We ran r²SCAN on Y$_3$Hf$_4$N$_8$ [C2/m] and found that its calculated density is 8.91 g/cm3, its cohesive energy per atom is 7.02 eV atom⁻¹ and its density of states at the Fermi energy is 0.145 per eV per atom.